Simulation summary

LDA on r2SCAN geometries run on cubic aluminum arsenide (AlAs) (#216), 1/6[11-2](111) slip, glide set, εxx = εyy = +2% with z along the slip-plane normal (remark: not checked against measurements) finished: γ_usf with in-plane atomic positions held fixed and relaxation along the plane normal = 1238 mJ/m², generalized stacking fault energy (GSFE) at the end of the slip path, relaxed only normal to the fault plane = 29.5 mJ/m²
PBEsol on r2SCAN geometries run on orthorhombic palladium monogermanide (PdGe) (#62), glide by [010] on the (001) slip plane, cut between planes with d = 0.98 Å, axes chosen so that c > a > b (remark: not checked against measurements) finished: unstable stacking fault energy γ_usf with in-plane relaxation also allowed = 948 mJ/m²
PBEsol on r2SCAN geometries run on cubic germanium (Ge) (#227), 1/2[110](001) slip, d = 1.42 Å between the atomic planes on either side of the cut (remark: not checked against measurements) finished: γ_usf with in-plane atomic positions held fixed and relaxation along the plane normal = 1683 mJ/m²
PBEsol on r2SCAN geometries run on CoSi2 (Fm-3m), slip by 1/2[1-10] on (111), between atomic planes 0.77 Å apart, between its closer planes (remark: not checked against measurements) finished: γ_usf with in-plane atomic positions held fixed and relaxation along the plane normal = 3174 mJ/m²
PBEsol on r2SCAN geometries run on cubic Au1 Cu3 (#221), 1/2[1-10](111) slip, interplanar spacing at the slip plane 2.12 Å, 2% biaxial tensile strain in the slip plane (remark: not checked against measurements) finished: γ_usf with in-plane atomic positions held fixed and relaxation along the plane normal = 614 mJ/m², generalized stacking fault energy (GSFE) at the end of the slip path, relaxed only normal to the fault plane = 153 mJ/m²
RPBE on r2SCAN geometries run on tetragonal titanium aluminide (TiAl) (#123), 1/6[11-2](111) slip (remark: not checked against measurements) finished: γ_usf with in-plane atomic positions held fixed and relaxation along the plane normal = 317 mJ/m², generalized stacking fault energy (GSFE) at the end of the slip path, relaxed only normal to the fault plane = 185 mJ/m²
HSE06 on r2SCAN geometries run on hexagonal gallium arsenide (GaAs) (#186), 1/3[-12-10](10-10) slip, d = 2.31 Å between the atomic planes on either side of the cut (remark: not checked against measurements) finished: unstable stacking fault energy γ_usf with in-plane relaxation also allowed = 1050 mJ/m²
PBEsol on r2SCAN geometries run on cubic zinc selenide (ZnSe) (#216), 1/2[1-10](111) slip, shuffle-set slip, in-plane biaxial strain of −2% (negative = compressive) (remark: not checked against measurements) finished: unstable stacking fault energy γ_usf with in-plane relaxation also allowed = 668 mJ/m²